Calculated properties

[DFT-LDA] hexagonal Mg₂PtSi(10-10) surface [P6₃/mmc], film thickness 7.4 Å: average nearest-neighbor distance = 2.520 angstrom, height difference between the highest and lowest nuclei in the film = 5.930 angstrom, minimum nearest-neighbour distance = 2.285 angstrom
[DFT (PBE)] B20 CoGe [P213], (001) surface, 9.3 Å film: average nearest-neighbor distance = 2.366 angstrom, height difference between the highest and lowest nuclei in the film = 7.904 angstrom, minimum nearest-neighbour distance = 2.325 angstrom
[DFT (PBE)] GaAlNP [P3m1], (11-20) surface, 7.1 Å film: average nearest-neighbor distance = 1.983 angstrom, height difference between the highest and lowest nuclei in the film = 6.369 angstrom, minimum nearest-neighbour distance = 1.807 angstrom
[DFT (PBE)] tetragonal WMoGeSi₃(110) surface [P4mm], film thickness 4.6 Å: average nearest-neighbor distance = 2.553 angstrom, height difference between the highest and lowest nuclei in the film = 2.699 angstrom, minimum nearest-neighbour distance = 2.495 angstrom